According to transition-state theory on r2SCAN+rVV10 (no better than guessing on published processes), the initial uptake of (cyclopentadienyl)trimethoxohafnium with no inhibitor on amorphous Si$_3$N$_4$ with 4.3 NH$_2$/nm² and 4.3 NH/nm² vs amorphous SiO$_2$ with 4.1 OH/nm² (precursor at 10 Pa) (remark: this method missed its lab check on sticking probabilities; first steps on ideal surfaces, not a film's selectivity; one patch of a glass that a learned potential made; the slab has a lower form; this approach missed its lab check on selectivity) has a difference in log10 uptake rate between Si$_3$N$_4$ and SiO$_2$ (150 °C, first minus second) of -3.4, a difference in log10 uptake rate between Si$_3$N$_4$ and SiO$_2$ (250 °C, first minus second) of -3.9 and a difference in log10 uptake rate between Si$_3$N$_4$ and SiO$_2$ (350 °C, first minus second) of -4.0.